First-principles data

NiAgCu12Ge2 (Imm2); GGA-PBEsol; density of states within about 0.4 eV of the Fermi energy: 0.339 states/eV per atom
HfTiZn4Al6 (I-42m); v2-sregTM; density of states within about 0.4 eV of the Fermi energy: 0.422 states/eV per atom
NbInF3 (Pm-3m), same cell size and shape as VInF3; r²SCAN+rVV10 (remark: doubtful: a missing or small moment may come from starting with too little spin, or none); density of states within about 0.4 eV of the Fermi energy: 1.018 states/eV per atom
In7Zn5 (Pmm2); r²SCAN (remark: doubtful); density of states within about 0.4 eV of the Fermi energy: 0.388 states/eV per atom
Mo3VS8 (Pmm2); r²SCAN; density of states within about 0.4 eV of the Fermi energy: 0.269 states/eV per atom
Ni8Al2P (Immm), +2.4% uniaxial strain parallel to [100]; TM; density of states within about 0.4 eV of the Fermi energy: 0.762 states/eV per atom
BaFePdP2 (F222); GGA-PBEsol; density of states within about 0.4 eV of the Fermi energy: 0.614 states/eV per atom; G_Hill: 40.88 GPa; Hill-averaged Young's modulus: 104.2 GPa; highest Γ-point phonon frequency of the simulation cell: 372.5 1/cm; highest spin moment of any atom: 1.758 μB; Hill-averaged Poisson ratio: 0.275
V6Pt7 (R-3m); AM05; density of states within about 0.4 eV of the Fermi energy: 1.022 states/eV per atom; spin polarization around the Fermi energy: 17.67 %; highest spin moment of any atom: 1.817 μB
Y2CoIn8 (P4/mmm), same cell size and shape as Sc2CoIn8; rVV10; density of states within about 0.4 eV of the Fermi energy: 0.403 states/eV per atom
TaW2Mo5 (P4_2/mmc); GGA-PBEsol; density of states within about 0.4 eV of the Fermi energy: 0.491 states/eV per atom; relative energy E_rel (reference: I4/mmm ordering): 0.885 meV atom⁻¹
Cu2CdGeS2Te2 (Ama2); vdW-DF2; density of states within about 0.4 eV of the Fermi energy: 0.157 states/eV per atom
ZrNbMo2S8 (P-6m2); r²SCAN; density of states within about 0.4 eV of the Fermi energy: 0.274 states/eV per atom
BaPdRhGe2 (F222), 1.5 GPa; r²SCAN; density of states within about 0.4 eV of the Fermi energy: 0.529 states/eV per atom
Cd3Mg2Cu2As4 (P-3m1); r²SCAN; density of states within about 0.4 eV of the Fermi energy: 0.164 states/eV per atom
Nb2Sn3S2Se8 (P3m1); rev-vdW-DF2; density of states within about 0.4 eV of the Fermi energy: 0.341 states/eV per atom
ordered Sr0.75Ca0.25Ag2 (C2), 2 GPa; r²SCAN; density of states within about 0.4 eV of the Fermi energy: 0.368 states/eV per atom